Computed values

ordered W0.75Mo0.25O3 (#25) | RPBE | calculated lowest direct band-gap energy E_dir 0.444 eV